Simulation summary

A Zn atom (bonded to 4 O at 1.95 to 2.15 Å) in In-Ga-Zn oxide (amorphous, 3:1:1 metal atomic ratio) (defect-free, melt-quenched sample 4) was studied in r²SCAN (remark: such values missed their lab check; a learned potential made the glass), where its ⁶⁷Zn quadrupole coupling C_Q (eQV_zz/h) equals 26.8 MHz and its η (EFG) equals 0.55.
Hf(OiPr)4 adsorbed on dried amorphous SiO2, with strained, exposed Si and 1.4 free OH per nm² (molecularly adsorbed at 0.34 per nm²) was studied in ωB97M-V//r2SCAN+rVV10 (remark: the same calculation in r2SCAN+rVV10 missed its lab check; one small patch, and a learned potential made the glass; counts from the monomer, though the vapour can be largely dimers; the surface is metastable, as it has a lower form; at best metastable, as a reacted form is lower in r2SCAN+rVV10), where its adsorption energy (negative if bound) equals -3.60 eV.
Within PBE0-D3(BJ)//ωB97X-D3(BJ), the gas-phase dissociative ionization e⁻ + TaCl2(NMe2) → TaCl(NMe2)⁺ + Cl + 2 e⁻ (remark: not checked against measurements; a ground state's spin is unsure) is found to have a thermochemical threshold at 0 K of 11.35 eV.
Within B2GP-PLYP-D3(BJ)//ωB97X-D3(BJ), the gas-phase dissociative ionization e⁻ + MoO2EtCl → MoO2Et + Cl⁺ + 2 e⁻ (remark: not checked against measurements) is found to have a thermochemical threshold at 0 K of 17.35 eV.